{"compound": "hexagonal wurtzite AlN with compensating cation and N vacancies at sublattice site fractions of 4.17% and 4.17% respectively", "system": "unstressed, Al₄₆N₄₆ simulation cell, collective (uniform) polarization switching through a layered hexagonal intermediate structure", "method": "r2SCAN+rVV10", "remark": "not checked against measurements", "transition-state energy for polarization switching, relative to the initial polar state [meV per formula unit]": 140.4, "energy of the polarization-reversed state with respect to the starting state, for a fixed dopant arrangement [meV per formula unit]": -0.1}
{"compound": "freestanding corundum-type Al₂O₃ (α phase, R-3c) nanosheet with (01-12) faces and a thickness of 8 cation layers", "system": "+2% biaxially strained bare slab, indexed to a 4.8 × 4.8 × 13.0 Å cell", "method": "PBEsol on r2SCAN+rVV10 geometries", "remark": "not checked against measurements", "surface energy σ (mean of both faces, relative to the equally strained crystal) [J/m2]": 1.79, "energy relative to the bulk α (corundum, R-3c) phase without strain [meV per cation]": 365.2, "energy of the equally strained crystal that it was cut from relative to the bulk α (corundum, R-3c) phase without strain [meV per cation]": 11.6, "magnitude of the vacuum-level step across the film [eV]": 0.00}
{"compound": "extra Ca atom in H-free amorphous silicon oxycarbide with 9% C", "system": "q = +2, cell-to-cell mean", "method": "r²SCAN", "remark": "not checked against measurements; the glass is a bond-switching model", "ΔE‡ for 10 Å migration from the lowest-energy site [eV]": 1.56}
{"compound": "dissociation of adsorbed SiH₃SiH₂ into adsorbed SiH₃ and SiH₂ on Si-terminated ZrSi₂(021) (lattice parameters c < a < b)", "method": "rev-vdW-DF2", "remark": "this method missed its lab check", "energy barrier for the surface reaction from the adsorbed initial state [eV]": 0.48}
{"compound": "zincblende Ge₀.₅Si₀.₅", "space_group": "F-43m", "system": "gallium atom occupying a silicon lattice site, modeled as ordered, charge state q = -1", "method": "r2SCAN + T-matrix", "remark": "not checked against measurements; the real, disordered material conducts heat much less well", "phonon-scattering resonance frequency f_res [THz]": 2.4}
{"compound": "(101) surface of α-cristobalite SiO₂ with a single-silanol density of 4.9 nm⁻²", "system": "Cl atom (bonded to Al; accepting an H bond from O; one of 2 alike) of intact adsorbed AlMeCl2, adsorbate coverage of 0.61 per nm²", "method": "r2SCAN on r2SCAN+rVV10 geometries", "Bader atomic charge q(Cl) in the electronic ground state [e]": -0.81, "net Bader charge of the core-ionized chlorine atom, core-hole charge included [e]": 0.02, "Bader electrons gained by the adsorbate upon core-hole creation (overestimates the charge transfer)": 0.08, "range of initial-state Cl 2p3/2 core-level shifts among like atoms (max − min) [eV]": 0.19}
{"compound": "SiCl2F2 adsorbed on Ni/Si-terminated NiSi(111)", "method": "r2SCAN+rVV10//rev-vdW-DF2", "remark": "the same calculation in rev-vdW-DF2 missed its lab check on binding energies", "harmonic ΔG_ads at 200 °C, 10 Pa [eV]": 0.83, "harmonic ΔG_ads at 300 °C, 10 Pa [eV]": 1.07, "harmonic ΔG_ads at 400 °C, 10 Pa [eV]": 1.30}
{"compound": "amorphous InGaZnO4", "system": "O atom (bonded to 2 Ga and 2 Zn; to 2 Ga and 1 Zn without the defect; 3.35 Å from the defect) at interstitial H (charge -1; as a hydroxyl; nearest metals Ga at 2.4 Å, Ga at 2.4 Å, Zn at 2.6 Å, Zn at 3.1 Å and Zn at 3.1 Å)", "method": "r²SCAN", "remark": "not checked against measurements; a learned potential made the glass; metals trap two of the electrons, and in HSE06 such forms are almost never as stable as charge +1; includes a lasting rearrangement of the glass; without the cell's charged background, about 0.2 eV higher per unit of positive charge; with the core hole its sign may differ", "O 1s BE shift (initial state only) vs. mean O BE of the defect-free film [eV]": -0.39, "initial-state O 1s core-level shift (CLS) from the same atom's binding energy in the pristine structure [eV]": -0.86}
{"compound": "amorphous indium-zinc oxide (2:1 In:Zn)", "system": "H atom (neighbours Zn at 1.85 Å (which has 4 O), Zn at 1.89 Å (5 O); nearest O at 2.27 and 2.36 Å) with the most spin in its sphere at interstitial H (charge 0; as H on metal; nearest metals Zn at 1.8 Å, Zn at 1.9 Å, Zn at 2.4 Å, In at 2.6 Å and In at 2.9 Å)", "method": "r²SCAN", "remark": "a learned potential made the glass; the structure isn't a minimum in HSE06; this form is never the stable one in HSE06", "l = 0 component of the spin population in the atom's PAW augmentation sphere [electrons]": 0.211}
{"compound": "O atom adsorbed on Ru(10-15) at an O precoverage of 5.9 nm⁻²", "system": "supercell area of 1.69 nm²", "method": "optB88-vdW//rev-vdW-DF2", "remark": "the same calculation in rev-vdW-DF2 missed its lab check on clean surfaces; the search may have missed a lower arrangement of the layer", "reaction energy of formation from gaseous H₂O and gaseous H₂ [eV]": -0.06}
{"compound": "baddeleyite (zirconium oxide)", "system": "carbon atom occupying an oxygen lattice site paired with an oxygen vacancy, net charge -2, at the O lattice position having 4 Zr atoms 2.15 to 2.27 Å away", "method": "r²SCAN", "net Bader charge of one oxygen atom located 2.9 Å from the center of the defect, for the higher-valued of 2 kinds of site there [e]": -1.29, "mean QTAIM charge q(O) of 2 atoms 3.0 Å from the centre of the defect [e]": -1.37, "Q_O (Bader, single atom at r = 3.2 Å from the defect centre) [e]": -1.35, "Q_Zr (Bader, single atom at r = 3.2 Å from the defect centre) [e]": 2.52, "Q_Zr (Bader, single atom at r = 3.3 Å from the defect centre) [e]": 2.45, "Q_O (Bader, single atom at r = 3.3 Å from the defect centre) [e]": -1.31}
{"compound": "the aqueous equilibrium [Fe(H2O)6]³⁺ + NO3⁻ ⇌ [Fe(NO3)(H2O)5]²⁺ + H2O", "system": "ligand, in any protonation state: nitrate", "method": "ωB97M-V/SMD//B3LYP-D4 with 12 explicit outer waters", "remark": "this method missed its lab check; the method's mean absolute error on like measurements is 1.8 log units", "log₁₀ K_bind (25 °C)": -0.3, "standard reaction free energy ΔG° at 25 °C [kJ/mol]": 2.0}
{"compound": "amorphous In-Ga oxide (In:Ga = 3:1)", "system": "O atom (bonded to 4 In; 3.77 Å from the defect) at interstitial H (charge +1; as a hydroxyl; nearest metals In at 2.4 Å, Ga at 2.7 Å, In at 2.7 Å, In at 2.8 Å and In at 2.9 Å)", "method": "HSE06 on r2SCAN geometries", "remark": "such values missed their lab check; a learned potential made the glass", "oxygen-17 quadrupolar coupling C_Q [MHz]": 1.65}
{"compound": "short-circuited capacitor of tetragonal P4mm KNbO₃(001) with TiC(001) electrodes", "system": "16 cation planes thick, ending in NbO2 below and KO above, rock-salt TiC strained to fit the film, abrupt single-domain model, polarized toward the top interface, planes counted from the interface that the polarization points away from", "method": "r2SCAN+rVV10", "remark": "not checked against measurements; the electrode is strained by up to 8.1%", "out-of-plane component of the cation–anion relative polar displacement for cation layer 13 [angstrom]": 0.08, "out-of-plane component of the cation–anion relative polar displacement for cation layer 14 [angstrom]": 0.03, "out-of-plane component of the cation–anion relative polar displacement for cation layer 15 [angstrom]": 0.06, "out-of-plane component of the cation–anion relative polar displacement for cation layer 16 [angstrom]": -0.13}
{"compound": "CaAuIn₂", "space_group": "Cmcm", "system": "crystal structure from r2SCAN, cell edges a, c, b in order of increasing length", "method": "r2SCAN + spin-orbit coupling + Boltzmann transport with a constant mean free path", "remark": "the same calculation in r2SCAN missed its lab check", "low-field ordinary Hall constant at 295 K for a field applied along the a direction (positive if hole-like) [×10⁻¹⁰ m³/C]": -3.16, "ordinary low-field Hall coefficient RH for B ∥ b at 295 K (negative for electrons) [×10⁻¹⁰ m³/C]": 2.94, "RH (ordinary, B → 0, B ∥ c, T = 295 K, negative if electron-like) [×10⁻¹⁰ m³/C]": 2.44, "ordinary Hall effect (OHE) coefficient averaged over orientations at 295 K (weak field, negative for electrons) [×10⁻¹⁰ m³/C]": 0.741}
{"compound": "formation of Mo(NH)(OH)Cl* and Cl* from Mo(NH)(OH)Cl₂* on the Mo/N-terminated β-Mo₂N(001) slab", "method": "r2SCAN+rVV10//rev-vdW-DF2", "remark": "this method puts whole depositions too far uphill; the program warned about an electronic state", "reaction energy with each species adsorbed separately [eV]": 0.17}
{"compound": "Si(100)-(2×1), with one Cl on each dimer atom", "system": "N atom (in N2, which has no bond to the surface; bonded to N; one of 2 alike) of reacted N2O (split into N2 (with no bond to the surface) and O (on Si)), coverage 0.85 per nm²", "method": "r2SCAN on r2SCAN+rVV10 geometries", "remark": "other products may be lower; less sure, as electrons probably drifted into a level that the hole pulls down; a charge-transfer final state, so the main line may lie higher", "net Bader charge of the core-ionized nitrogen atom, core-hole charge included [e]": -0.57, "Bader electrons gained by the adsorbate upon core-hole creation (overestimates the charge transfer)": 0.54}
{"compound": "gas-phase dissociative ionization e⁻ + CuMe2 → CuMe + CH3⁺ + 2 e⁻", "method": "ωB97M-V//ωB97X-D3(BJ)", "remark": "not checked against measurements; the double hybrid and the other functionals disagree", "Eth (thermochemical, 0 K) [eV]": 10.94}
{"compound": "gas-phase dissociative ionization e⁻ + AlMe2(NH3) → AlMe2⁺ + NH3 + 2 e⁻", "method": "B2GP-PLYP-D3(BJ)//ωB97X-D3(BJ)", "remark": "not checked against measurements", "Eth (thermochemical, 0 K) [eV]": 6.92}
{"compound": "atomic N adsorbed on fluorinated bixbyite In2O3(111), with 3.4 bridging F per nm²", "system": "coverage 0.56 per nm²", "method": "rev-vdW-DF2//r2SCAN+rVV10", "remark": "not checked against measurements; the gap nearly closes, so it's sensitive to the cell and method; a bond of the surface opens", "adsorbate binding energy Eb (more negative = stronger binding) [eV]": -2.22, "ΔE_ads relative to ½ N₂(g) [eV]": 2.94}
{"compound": "neutral Na atom interacting with a neutral Lu atom in vacuum", "system": "lowest electronic state found, relative to the separated-atom limit", "method": "scalar-relativistic PBE0", "remark": "not checked against measurements", "potential energy of interaction with the atoms 2 Å apart [eV]": 2.880, "potential energy of interaction with the atoms 2.2 Å apart [eV]": 1.634, "potential energy of interaction with the atoms 2.4 Å apart [eV]": 0.925, "potential energy of interaction with the atoms 2.6 Å apart [eV]": 0.402, "potential energy of interaction with the atoms 2.8 Å apart [eV]": 0.018, "potential energy of interaction with the atoms 3 Å apart [eV]": -0.201}
{"compound": "the gas-phase dissociative ionization e⁻ + SnCl(OEt) → SnCl + OEt⁺ (rearranged) + 2 e⁻", "method": "PBE0-D3(BJ)//ωB97X-D3(BJ)", "remark": "not checked against measurements", "Eth (thermochemical, 0 K) [eV]": 9.67}
{"compound": "Cu", "space_group": "Fm-3m", "system": "cleavage through a sheet of Bi on Cu sites in the (111) plane, 4.52 Bi per nm² or 1 per 4 primitive cells of the plane, neutral cell, cut between atomic planes 2.06 Å apart", "method": "RPBE on rescaled r2SCAN geometries", "remark": "the same calculation in r2SCAN missed its lab check; the guests by themselves already part the crystal", "E_seg per Bi atom (bulk → relaxed cleavage surface, negative values weaken cohesion) [eV]": -2.45, "relaxed (W_sep − W_sep,pure)/W_sep,pure [%]": -75.5}
{"compound": "sphalerite-type AlN with Sc occupying 33.3% of the cation sublattice", "system": "unstressed, disorder represented by a single Al₃₂Sc₁₆N₄₈ quasirandom cell", "method": "PBEsol", "a-axis length [angstrom]": 4.532}